First-principles data

The (100) facet of RuCoNiSi6 (#44) (3.8-Å-thick slab) was studied in DFT-PBE, where its mean density of states in a window of roughly ±0.2 eV centred on EF equals 0.498 states/eV per atom.

MnFe2Co (#99) was studied in DFT-PBEsol, where its mean density of states in a window of roughly ±0.2 eV centred on EF equals 0.770 states/eV per atom, its mean Fermi speed equals 2.296 10⁵ m/s, its DOS spin polarization near EF equals 48.96 % and its maximum local spin moment equals 2.546 Bohr magnetons.

Within r²SCAN+SOC, the (11-20) surface of PbSiGe2 (R3m) (12.7 Å film) is found to have a mean density of states in a window of roughly ±0.2 eV centred on EF of 0.251 states/eV per atom.

Within DFT-PBE, Mg2Zn (#15) is found to have a mean density of states in a window of roughly ±0.2 eV centred on EF of 0.312 states/eV per atom.

Within DFT-PBEsol, the (001) facet of rutile vanadium dioxide (4.2-Å-thick slab) is found to have a mean density of states in a window of roughly ±0.2 eV centred on EF of 0.362 states/eV per atom, a DOS spin polarization near EF of 97.61 % and a maximum local spin moment of 0.760 Bohr magnetons.

Within DFT-PBE, PtNiSi2 (#31) is found to have a mean density of states in a window of roughly ±0.2 eV centred on EF of 0.269 states/eV per atom.

The (110) facet of niobium disulphide (#136) (8.5-Å-thick slab) was studied in DFT-PBE, where its mean density of states in a window of roughly ±0.2 eV centred on EF equals 0.671 states/eV per atom.

Within DFT-PBEsol, the (110) facet of CoTi (#221) (16.6-Å-thick slab) (remark: doubtful) is found to have a mean density of states in a window of roughly ±0.2 eV centred on EF of 0.950 states/eV per atom.

Within SCAN, ZrTa2C3 (#164) is found to have a mean density of states in a window of roughly ±0.2 eV centred on EF of 0.272 states/eV per atom.

Within DFT-PBEsol, the (110) facet of B2 HfRu (#221) (11.3-Å-thick slab) is found to have a mean density of states in a window of roughly ±0.2 eV centred on EF of 0.601 states/eV per atom.

silver subfluoride (Ag2F) (P-3m1) was studied in DFT-PBE, where its mean density of states in a window of roughly ±0.2 eV centred on EF equals 0.129 states/eV per atom.

The (010) facet of WSiGe (#65) (15.9-Å-thick slab) was studied in DFT (LDA), where its mean density of states in a window of roughly ±0.2 eV centred on EF equals 0.368 states/eV per atom.

Within DFT-r2SCAN, the (11-20) facet of CrNbC2 (#187) (4.4-Å-thick slab) (remark: doubtful) is found to have a mean density of states in a window of roughly ±0.2 eV centred on EF of 1.043 states/eV per atom.

Within DFT-PBE, the (110) surface of CoAg (P4/nmm) (5.8 Å film) is found to have a mean density of states in a window of roughly ±0.2 eV centred on EF of 0.660 states/eV per atom, a DOS spin polarization near EF of -52.26 % and a maximum local spin moment of 1.865 Bohr magnetons.

Within rev-vdW-DF2, Nb4N5 (#87) is found to have a mean density of states in a window of roughly ±0.2 eV centred on EF of 0.219 states/eV per atom.

TiNbO4 (#65) was studied in DFT-r2SCAN, where its mean density of states in a window of roughly ±0.2 eV centred on EF equals 0.560 states/eV per atom.